SrPt4Ag (110) in F-43m, a half layer of Pt termination above SrPt2Ag by DFT (r2SCAN) → isotropic surface stress f (tensile positive) 1.0 N/m
Rh2CuGe (100) in Fm-3m, a half layer of Rh termination above CuGe by DFT (r2SCAN) → isotropic surface stress f (tensile positive) 2.8 N/m
monoclinic Mo8O23 (010) in P2/c, a half layer of O termination above 4 Mo by r2SCAN+U → isotropic surface stress f (tensile positive) 1.3 N/m
TbZnSn (0001) in P6_3/mmc, a half layer of Tb termination above Sn by DFT (r2SCAN) → isotropic surface stress f (tensile positive) -0.4 N/m
μ-Mo6Co7 (10-11), Mo termination above Co by DFT (r2SCAN) → isotropic surface stress f (tensile positive) 1.8 N/m
La3BiAsO in P21/m, (100) surface, ending in La over As by r2SCAN+rVV10 → isotropic surface stress f (tensile positive) -0.2 N/m
La2Ni2Zn in Immm, (001) surface, ending in La over Ni2Zn by DFT (r2SCAN) → isotropic surface stress f (tensile positive) 2.5 N/m
Zr2TaC2 in C2/c, (010) surface, ending in half a plane of Zr over half a plane of Zr and ZrC2 by DFT (r2SCAN) → isotropic surface stress f (tensile positive) 0.3 N/m